Calculated properties

- Ga7P5As2 [R3m, no. 160], +3% biaxial strain in the (10-10) plane: DFT (PBE) atomic volume 22.6 Å^3/atom
- Ta2VN3 [P-6, no. 174], -1.5% biaxial strain in the (0001) plane: DFT-LDA atomic volume 10.1 Å^3/atom